According to PBE, Be2(H2PO2)3(OH) in C2 has a ΔHf of -1.4 eV atom⁻¹. According to r2SCAN+rVV10, potassium lead tribromide in Cmcm has a calculated smallest direct band-gap energy Eg,dir of 3.27 eV. According to HSE06, NaBaYF6 (sodium barium yttrium fluoride) in P-6 has a calculated smallest direct band-gap energy Eg,dir of 9.19 eV. At the HSE06 level, RbCdAs in Pnma shows a calculated band gap of 0.3 eV.